DFT results

Task: estimate the PBEsol on r2SCAN+rVV10 geometries result for the Mo/o-ZrO2/Mo stack in short circuit ((001)-oriented Pca2_1 film, (110)-oriented metal) (8 cation planes thick, bcc Mo strained to fit the film, abrupt single-domain model, polarization counted from cubic fluorite, with 1/2 N added for each outermost cation at its top interface, at the bottom electrode) (remark: the same calculation in r2SCAN+rVV10 missed its lab check; includes any change in the interface's bonding).
Answer: change in electron barrier height on polarisation reversal (pointing away from the electrode minus towards it) -0.08 eV

Task: estimate the LDA on r2SCAN+rVV10 geometries result for the Mo/o-Hf0.5Zr0.5O2/Mo stack in short circuit ((001)-oriented Pca2_1 film, (110)-oriented metal) (8 cation planes thick, ordered alloy, bcc Mo strained to fit the film, abrupt single-domain model, polarization counted from cubic fluorite, with Al in place of the metal of the electrode's first plane at its top interface, at the bottom electrode) (remark: the same calculation in r2SCAN+rVV10 missed its lab check; an electrode reconstructed; includes any change in the interface's bonding).
Answer: change in electron barrier height on polarisation reversal (pointing away from the electrode minus towards it) -0.01 eV

Q: What does LDA on r2SCAN+rVV10 geometries give for a short-circuited Ta(111)/wurtzite Al0.86Sc0.14N(0001)/Ta(111) capacitor (8-cation-plane alloy film, zigzag-chain minority-cation order, Ta (bcc) strained to match, abrupt contacts, single-domain state) (remark: the same calculation in r2SCAN+rVV10 missed its lab check; an electrode reconstructed; includes any change in the interface's bonding)?
A: The change in electron barrier height on polarisation reversal (pointing away from the electrode minus towards it) is 0.12 eV.

Task: estimate the RPBE on r2SCAN+rVV10 geometries result for the Ti/o-Hf0.5Zr0.5O2/Ti stack in short circuit ((001)-oriented Pca2_1 film, (0001)-oriented metal) (hcp titanium strained onto a cation-ordered film of 8 cation planes, sharp-interface monodomain model, polarization relative to the cubic CaF₂-type structure) (remark: the same calculation in r2SCAN+rVV10 missed its lab check; includes any change in the interface's bonding).
Answer: change in electron barrier height on polarisation reversal (pointing away from the electrode minus towards it) 0.47 eV

Task: estimate the RPBE on r2SCAN+rVV10 geometries result for a shorted capacitor of polar (Pca21) ZrO2 (111) between Ru(0001) electrodes (6 cation planes thick, hcp Ru strained to fit the film, abrupt single-domain model, polarization counted from cubic fluorite, with 1/2 F added for each outermost cation at its top interface, at the bottom electrode) (remark: the same calculation in r2SCAN+rVV10 missed its lab check; rough, as the potential in the film isn't linear; includes any change in the interface's bonding).
Answer: change in electron barrier height on polarisation reversal (pointing away from the electrode minus towards it) -0.14 eV

Q: What does PBEsol on r2SCAN+rVV10 geometries give for a short-circuited Pt(111)/wurtzite Al0.67Sc0.33N(0001)/Pt(111) capacitor (8 cation planes thick, ordered alloy with zigzag chains of the rarer cation, fcc Pt strained to fit the film, abrupt single-domain model, with Nb in place of the metal of the electrode's first plane at its top interface, at the bottom electrode) (remark: the same calculation in r2SCAN+rVV10 missed its lab check; an electrode reconstructed; includes any change in the interface's bonding)?
A: The change in electron barrier height on polarisation reversal (pointing away from the electrode minus towards it) is -0.42 eV.

Q: What does spin-polarized r2SCAN+rVV10 on geometries relaxed without spin give for a shorted capacitor of polar (Pca21) Hf0.5Zr0.5O2 (001) between Ti-ended TiN(111) electrodes (8 cation planes thick, ordered alloy, rock-salt TiN strained to fit the film, abrupt single-domain model, polarization counted from cubic fluorite, with Nb in place of the metal of the electrode's first plane at its top interface, at the bottom electrode) (remark: the same calculation in r2SCAN+rVV10 missed its lab check; includes any change in the interface's bonding)?
A: The change in electron barrier height on polarisation reversal (pointing away from the electrode minus towards it) is 0.61 eV.

Q: What does PBEsol with a finer k-mesh on r2SCAN+rVV10 geometries give for a shorted parallel-plate capacitor made of (0001)-oriented WZ Zn0.67Mg0.33O and (111)-oriented, carbon-terminated TaC electrodes (single-domain film of 8 cation layers, zigzag-chain ordering of the minority cation, abrupt interfaces, rocksalt TaC coherently strained to the film) (remark: the same calculation in r2SCAN+rVV10 missed its lab check; a band edge is near the Fermi level in r2SCAN+rVV10, so carriers may spill into the film; includes any change in the interface's bonding)?
A: The change in electron barrier height on polarisation reversal (pointing away from the electrode minus towards it) is -1.60 eV.

Task: estimate the PBEsol with a finer k-mesh on r2SCAN+rVV10 geometries result for a w-ZnO(0001) parallel-plate capacitor (RhAl(110) plates, shorted, V = 0) (t_FE = 8 cation layers, RhAl (CsCl type) strained to match the FE, single domain, abrupt metal/FE interfaces) (remark: the same calculation in r2SCAN+rVV10 missed its lab check; the electrode is strained by up to 6.0%; carriers spilled into the film in r2SCAN+rVV10, so barriers and fields reflect a pinned band edge, not the interface; includes any change in the interface's bonding).
Answer: change in electron barrier height on polarisation reversal (pointing away from the electrode minus towards it) -1.00 eV

Q: What does PBEsol on r2SCAN+rVV10 geometries give for a shorted capacitor of wurtzite Al0.67Sc0.33N (0001) on Pt(111) and under Nb-ended NbN(111) (8 cation planes thick, ordered alloy with zigzag chains of the rarer cation, fcc Pt and rock-salt NbN strained to fit the film, abrupt single-domain model, at the bottom electrode) (remark: the same calculation in r2SCAN+rVV10 missed its lab check; the top electrode is strained by up to 5.0%; a band edge is near the Fermi level in r2SCAN+rVV10, so carriers may spill into the film; includes any change in the interface's bonding)?
A: The change in electron barrier height on polarisation reversal (pointing away from the electrode minus towards it) is -0.62 eV.

Task: estimate the PBEsol on r2SCAN+rVV10 geometries result for a shorted Hf0.5Zr0.5O2-based FeCAP (Pca21 phase, (001) orientation) with Nb(001) electrodes (MFM stack with abrupt interfaces, single-domain ordered-alloy FE of 8 cation layers, BCC niobium strained to the FE lattice, P counted from nonpolar cubic fluorite) (remark: the same calculation in r2SCAN+rVV10 missed its lab check; includes any change in the interface's bonding).
Answer: change in electron barrier height on polarisation reversal (pointing away from the electrode minus towards it) 0.26 eV

Q: What does PBEsol with a finer k-mesh on r2SCAN+rVV10 geometries give for a short-circuited ZrB2(0001)/HfO2(001)/ZrB2(0001) capacitor with a polar Pca2_1 film and Zr-terminated electrodes (t_FE = 8 cation layers, ZrB2 (AlB2 type) strained to the FE, abrupt interfaces, single domain, P referenced to Fm-3m fluorite) (remark: the same calculation in r2SCAN+rVV10 missed its lab check; includes any change in the interface's bonding)?
A: The change in electron barrier height on polarisation reversal (pointing away from the electrode minus towards it) is 0.61 eV.

Q: What does PBEsol with a finer k-mesh on r2SCAN+rVV10 geometries give for the Al/o-HfO2/Al stack in short circuit ((001)-oriented Pca2_1 film, (111)-oriented metal) (single-domain film of 8 cation layers, sharp interfaces, fcc Al electrodes strained to the film lattice, P relative to cubic fluorite) (remark: the same calculation in r2SCAN+rVV10 missed its lab check; the electrode is strained by up to 7.3%; includes any change in the interface's bonding)?
A: The change in electron barrier height on polarisation reversal (pointing away from the electrode minus towards it) is -0.19 eV.

Q: What does PBEsol with a finer k-mesh on r2SCAN+rVV10 geometries give for a shorted parallel-plate capacitor made of (0001)-oriented WZ Al0.86B0.14N and (111)-oriented, silicon-terminated NiSi2 electrodes (8 cation planes, ordered alloy, rarer cation in zigzag chains, NiSi2 (fluorite structure) strained to fit, abrupt single-domain slab) (remark: the same calculation in r2SCAN+rVV10 missed its lab check; the electrode is strained by up to 5.8%; an electrode reconstructed; includes any change in the interface's bonding)?
A: The change in electron barrier height on polarisation reversal (pointing away from the electrode minus towards it) is -0.61 eV.

Q: What does RPBE on r2SCAN+rVV10 geometries give for the LaNiO3(001)/wz-GaN(0001)/LaNiO3(001) heterostructure in short circuit with LaO electrode termination at both interfaces (N = 8 cation layers, cubic (Pm-3m) perovskite LaNiO3 electrodes in-plane strained to the film, one domain) (remark: the same calculation in r2SCAN+rVV10 missed its lab check; an electrode reconstructed; an interface reacted; includes any change in the interface's bonding)?
A: The change in electron barrier height on polarisation reversal (pointing away from the electrode minus towards it) is 0.89 eV.

Q: What does r2SCAN+rVV10 give for a short-circuited Pt(111)/wurtzite AlN(0001)/Pt(111) capacitor (8 cation planes thick, fcc Pt strained to fit the film, abrupt single-domain model, with 1/3 N removed for each outermost cation at its top interface, at the bottom electrode) (remark: this method missed its lab check; an electrode reconstructed; includes any change in the interface's bonding)?
A: The change in electron barrier height on polarisation reversal (pointing away from the electrode minus towards it) is 0.00 eV and the effective screening length λ_eff is 0.000 Å.